Simulation summary

Ir4Fe3 in I4/mmm
functional: r²SCAN
absorption of a small sphere in water (400 to 700 nm): 9.8 μm²/μm³
absorption of a small sphere in water (700 to 1350 nm): 2.8 μm²/μm³